* H_i defect in amorphous In-Ga-Zn oxide, cation ratio In:Ga:Zn = 4:2:3, model 1 (168 atoms/cell): r2SCAN + transition-state theory (remark: a learned potential made the glass; the activation energy is too high, to judge by measurements) defect diffusivity at 100 °C in charge state +1, as log10(D in cm²/s) -19.8, defect diffusivity at 200 °C in charge state +1, as log10(D in cm²/s) -15.8, defect diffusivity at 300 °C in charge state +1, as log10(D in cm²/s) -13.1, defect diffusivity at 400 °C in charge state +1, as log10(D in cm²/s) -11.3
* the reaction CH3CO* → CH3C* + O* on Al/Rh-terminated RhAl(110): rev-vdW-DF2 C-O bond length in the transition state (breaking bond) 1.81 Å, rigid-slab imaginary frequency at the first-order saddle point, given as a positive number 445 cm^-1, net atomic Bader charges summed over the adsorbate in the transition state -1.30 e, zero-point energy correction to the forward activation energy -0.07 eV
* gas-phase dissociative electron attachment e⁻ + SiCl4(NHMe2) → SiCl3(NHMe2) + Cl⁻: ωB97M-V//ωB97X-D3(BJ) (remark: not checked against measurements) thermochemical onset at 0 K 0.66 eV
* α-quartz SiO$_2$ (space group P3$_2$21), vacancy–F complex (V$_{\mathrm{Si}}$–F$_{\mathrm{O}}$), charge -2, spin 1/2, about C1 symmetry, nucleus: Si with 4 O at 1.58 to 1.66 Å, 3.54 Å from the atom with the most spin: r2SCAN on HSE06 geometries (remark: HSE06, which gave the structure, may spread the hole too far) Voronoi spin population of the atom 0.013 electrons
* pristine TiN(100), reaction C5H13O2Si* + H2 → C5H14O2Si + H* at a full inhibitor layer of trimethoxy(propyl)silane (bound by Si(nPr)(OMe)3 → SiC5H13O2* + CH3O*; 1.7 per nm²), 1.78 nm² periodic slab model: rev-vdW-DF2//r2SCAN+rVV10 (remark: r2SCAN+rVV10 missed its lab check on layers' densities and losses; a higher saddle may lie on the way) transition-state energy relative to the separated reactants 1.58 eV
* Zn located at the Σ5 (001) twist grain boundary of fcc Rh, substitutional at the most open Rh site, one solute per 0.72 nm²: r2SCAN (remark: this method missed its lab check) ΔE$_{seg}$ (bulk Rh substitutional reference, negative = exothermic segregation) -0.21 eV
* bare monoclinic WO3(001), ordered monolayer of the phosphonic acid C8H19O3P (R-PO(OH)2 → RPO3H* + H*, R = octyl, H* on a surface anion), 1.84 molecules per nm², 1 per cell: rev-vdW-DF2 (remark: protons moved, so the layer isn't quite the equation's product) tail gauche bond count 0 per cell, number of adsorbate–surface bonds averaged over the molecules 1 per molecule, O(molecule)–W(surface) bond length 2.13 Å
* elementary step MoF$_6$* → MoF$_5$* + F* on F-covered Mo(110) with 7.1 preadsorbed F atoms per nm², periodic surface cell of 1.12 square nanometres: optB88-vdW//rev-vdW-DF2 (remark: the same calculation in rev-vdW-DF2 missed its lab check on clean surfaces' barriers; the layer rearranges into a higher form than its reference, and a lower one may exist; it may split as it lands; no saddle, as the path falls straight to the products; further bonds break past the saddle) E$_{max}$(proposed path) − E(separately adsorbed products) 1.54 eV
* gas-phase reaction TaF4(OiPr) → TaF4(OH) + propene: ωB97M(2)//PBE0-D3(BJ) (remark: not checked against measurements) ΔrH(298 K) 85.3 kJ mol⁻¹
* the reaction SiCl3CH3* → CH3* + SiCl3* on Si-terminated TiSi(210) (axes b < c < a): RPBE//rev-vdW-DF2 (remark: a lower path, on which other bonds change too, may exist; the reactant is unbound in this method, so this means little) intrinsic activation energy of the surface step, from the adsorbed reactant 2.40 eV
* gaseous Co(dmp)3, dmp: 3-dimethylaminopropyl: ωB97M(2)//PBE0-D3(BJ) (remark: a ground state's spin is unsure) triplet energy relative to the singlet state 104.9 kJ mol⁻¹
* gaseous FCN, name: cyanogen fluoride: r2SCAN-D4//ωB97X-D3(BJ) (remark: this method's mean absolute error is over its lab check's limit) ionisation energy (vertical) 13.34 eV, adiabatic electron affinity EA_ad 0.52 eV
* sapphire (Al$_2$O$_3$), Al-site Ir (Ir$_{\mathrm{Al}}$), neutral defects, 1 × 10²⁰ cm⁻³, directionally averaged: PBEsol (partly with r2SCAN force constants) + T-matrix and Boltzmann transport (remark: the same calculation in r2SCAN missed its lab check) lattice thermal conductivity κ$_L$ at room temperature in the mass-only approximation for defect scattering 25.8 W/mK, lattice thermal conductivity κ$_L$ at room temperature including only the force-constant perturbation of the defect 33.0 W/mK
* gaseous TeCl(OiPr), name: chloro(isopropoxo)tellurium: binary-encounter-Bethe (BEB) theory on Hartree-Fock orbitals with an ωB97M-V threshold (remark: not checked against measurements) electron-impact TICS at 70 eV 16.8 Å², electron-impact TICS at 100 eV 16.2 Å², electron-impact TICS at 200 eV 12.7 Å², electron-impact TICS at 500 eV 7.40 Å², electron-impact TICS at 1000 eV 4.47 Å²
* Pt$_2$Al$_3$ (space group P$\bar{3}$m1), at stoichiometry: r2SCAN + transition-state theory with r2SCAN vibrations (remark: this method missed its lab check on diffusion in compounds; a lower path may exist) activation energy for net-transport (non-tracer) diffusion of whole formula units along the c axis at 300 °C 4.72 eV, base-10 logarithm of the formula-unit diffusion coefficient for net, non-tracer transport parallel to c, in cm²/s, at 100 °C -62.8, base-10 logarithm of the formula-unit diffusion coefficient for net, non-tracer transport parallel to c, in cm²/s, at 300 °C -40.6, base-10 logarithm of the formula-unit diffusion coefficient for net, non-tracer transport parallel to c, in cm²/s, at 400 °C -34.4, D$_0$,c(formula unit), net transport, not tracer 8 cm²/s, c-axis activation volume for net diffusive transport of whole formula units (not tracer diffusion) 0.92 atomic volumes
* a-GaZnO (Ga:Zn = 5:1), O atom (bonded to 1 Ga and 2 Zn; to 1 Ga and 3 Zn without the defect; 2.94 Å from the defect) at an O vacancy (charge 0; the missing O was bonded to 2 Ga and 2 Zn; nearest metals Zn at 1.6 Å, Ga at 1.6 Å, Zn at 2.2 Å, Ga at 2.3 Å and Ga at 3.2 Å): LAK on r2SCAN geometries (remark: such values missed their lab check; a learned potential made the glass) ¹⁷O QCC (C_Q) 4.03 MHz